First-principles data

With PBEsol, we obtain for V_Sn^× in AgSn4 (space group #12) (30-atom cell, Sn-rich) a formation energy of 0.73 eV.
Calculations on Heusler TmPd2Sn with HSE06 yield a density of electronic states g(E) within roughly 0.2 eV on either side of the Fermi level of 2.175 states/eV per atom, a spin polarisation of the electronic states near the Fermi level of -83.13 % and a maximum local spin moment of 1.778 Bohr magnetons.
Calculations on the strontium hexafluorotitanate (11-20) surface (space group #166) (14.3 Å film) with SOGGA (remark: doubtful: it includes the strain energy of another functional's geometry) yield a surface energy σ of 0.12 J m-2.
With r²SCAN, we obtain for Sn substituting for Al (next to 2 As and 2 Sb) in GaAl3As3Sb (space group Amm2) (1 in 12) a ΔE_sub of 1.73 eV.
Calculations on Li_i^× in SrBi2HfO6 (space group #146) (30-atom cell) with PBEsol yield a total spin moment per cell of 1.001 Bohr magnetons and a maximum local spin moment of 0.356 Bohr magnetons.
With PBEsol, we obtain for V_Au^× in K2AuAgO4 (space group #38) (32-atom cell, from the pure elements) a formation energy of 4.35 eV.
Calculations on Cu3NiTe4 (space group #215) with LDA yield a calculated band gap of 0.00 eV.
With SevenNet-0 (machine-learned potential), we obtain for Ba4In4AsP3 (space group #6) a mean atomic volume of 32.0 A^3/atom.
With PBEsol, we obtain for He_i^× in In3Sn3Se8 (space group #166) (28-atom cell) a density of electronic states g(E) within roughly 0.4 eV on either side of the Fermi level of 0.381 states/eV per atom.
Calculations on the InAlAsSb (11-20) surface (space group #156) (8.6 Å film) with PBEsol yield an electron affinity (EA) of 3.93 eV.
Calculations on As_Co in L12 TiCo3 (1 in 24) with PBEsol (remark: doubtful) yield a density of electronic states g(E) within roughly 0.4 eV on either side of the Fermi level of 1.241 states/eV per atom, a spin polarisation of the electronic states near the Fermi level of -10.09 %, a total spin moment per cell of 3.321 Bohr magnetons and a maximum local spin moment of 0.317 Bohr magnetons.
Calculations on Zr2AuAl2 (space group #12) with HSE06 yield a ΔHf of -0.62 eV/atom.
Calculations on Sc6ReO12 (space group #148) with PBEsol yield a mean atomic volume of 11.2 A^3/atom.
With r2SCAN+rVV10, we obtain for the orthorhombic perovskite SrNbO3 (100) surface (8.5 Å film) a surface energy σ of 1.65 J m-2.
Calculations on Cu_Zn in TiAuZnGa (space group #47) (1 in 8) with PBEsol yield a density of electronic states g(E) within roughly 0.4 eV on either side of the Fermi level of 0.619 states/eV per atom.
Calculations on the LaNiBi (110) surface (space group #216) (4.7 Å film) with HSEsol yield an ionization energy of 3.47 eV.
Calculations on Pt_Ir in MgScIrNi (space group #216) (1 in 8) with r²SCAN yield a ΔE_sub of -0.70 eV.
With r²SCAN, we obtain for a thin film exposing the (010) face of Al5P3As2 (about 8 Å thick ({110} on the underlying cubic axes), with Sb for the outermost As) an electron affinity (EA) of 4.20 eV.
With PBEsol, we obtain for Ni_Co in full-Heusler MnCo2Al (25% Ni) a lattice parameter along the a axis of 5.655 angstrom, an average distance from the dopant site to its 8 nearest neighbors of 2.458 angstrom and a volume change per atom of 1.633 %.
Calculations on Mg7InSn2 (space group #139) with PBEsol yield a density of electronic states g(E) within roughly 0.4 eV on either side of the Fermi level of 0.279 states/eV per atom.
Calculations on Pt_Pd in TaPd (space group #129) (1 in 16) with HSE06 yield a density of electronic states g(E) within roughly 0.4 eV on either side of the Fermi level of 0.385 states/eV per atom.
Calculations on V_N^× (site 4 of 4) in TaNb4CN4 (space group #107) (50-atom cell, from the pure elements) with r²SCAN yield a formation energy of 0.92 eV.
With LDA, we obtain for a neutral Y interstitial in YHBrI (space group R3m) (28-atom cell) (remark: doubtful) a total spin moment per cell of 0.462 Bohr magnetons and a maximum local spin moment of 0.079 Bohr magnetons.
Calculations on the (100) surface of UNCl (space group P4/nmm) (11.4 Å film) with MACE-MPA-0 (machine-learned potential) yield a surface energy σ of 0.70 J m-2.